Computed values

We ran HSE12s on the β-CsBiS₂(001) surface (P2₁/c, monoclinic) (film thickness 3.6 Å) and found that its calculated min. direct gap is 2.887 eV. Measurements on bulk CsBiS2 (β, CsSbS2 type, P21/c) find a band gap of 1.43 eV. We ran HSE06 on the ordered Ge₀.₂₅Si₀.₇₅(110) surface (I4̄2d, tetragonal) (11.6 Å thick hydrogen-passivated film) and found that its calculated min. direct gap is 1.547 eV.